{"formula": "tetragonal SrTiO3", "sg": "I4/mcm", "case": "Rh on Ti's site, charge +1, spin 1, about C1 symmetry, nucleus: Rh with 6 O at 1.86 to 1.99 Å, part of the defect and with the most spin", "xc": "PBEsol on HSE06 geometries", "remark": "transition-metal guests' couplings missed their lab check; some of the distortion may be the host's own; the orbital term is left out, and may be large", "Fermi contact hyperfine coupling of ¹⁰³Rh [MHz]": 22.5, "anisotropic ¹⁰³Rh hyperfine constant b (A∥ = a + 2b) [MHz]": -9.07}